{"compound": "TlTaO3", "space_group": "Pm-3m", "method": "r²SCAN+rVV10", "highest hole effective mass in any crystal direction [m_e]": 0.513, "energy separation between the highest and second-highest valence bands at the VBM k-point [eV]": 2.49, "conduction-band complexity factor": 19.9}
{"compound": "Cs2S2O3·H2O", "space_group": "C2/m", "method": "DD-r²SCANH with spin-orbit coupling", "difference between the lowest direct and fundamental band gaps (E_dir − Eg) in DD-r2SCANH [eV]": 0.05}
{"compound": "WVLi2O6", "space_group": "P1", "method": "r2SCAN", "calculated density [g cm⁻³]": 5.79, "decomposition energy (negative if stable) [meV per atom]": 29, "cohesive energy Ec [eV atom⁻¹]": 5.74}
{"compound": "AgScSe2", "space_group": "R-3m", "method": "HSE06", "calculated min. direct gap [eV]": 2.51}
{"compound": "CaY2C6", "space_group": "C2/m", "method": "r2SCAN", "ΔEf [eV atom⁻¹]": -0.29}
{"compound": "TlF", "space_group": "P42/m", "method": "r²SCAN+rVV10", "magnetic moment per atom [μ_B/atom]": 0.00}
{"compound": "K2NiF4-type rubidium tetrafluorozincate", "method": "r²SCAN, of the electrons alone, at long wavelengths", "refractive index n": 1.484, "birefringence magnitude": 0.009}
{"compound": "NbS2Cl2", "space_group": "C2/m", "method": "r²SCAN+rVV10", "Debye velocity vD [km s⁻¹]": 2.27, "maximum speed of sound in any direction [km s⁻¹]": 5.87, "lowest elastic wave velocity along any direction [km s⁻¹]": 1.41, "longitudinal acoustic impedance of the polycrystalline aggregate [MRayl]": 13.9, "κ_min (Cahill, 300 K) [W/m·K]": 0.58}
{"compound": "Cu2CsCl3", "space_group": "Cmcm", "method": "r²SCAN+rVV10", "ΔEf [eV atom⁻¹]": -1.21}
{"compound": "SrCdPb6", "space_group": "Fm-3m", "method": "PBE", "magnetic moment per atom [μ_B/atom]": 0.00}
{"compound": "SbAsO4", "space_group": "Pnma", "method": "r2SCAN", "calculated density [g cm⁻³]": 4.68, "decomposition energy (negative if stable) [meV per atom]": 37, "cohesive energy Ec [eV atom⁻¹]": 4.15}
{"compound": "Cu3TlS2", "space_group": "C2/m", "method": "r2SCAN", "r2SCAN electronic dielectric constant": 11.52}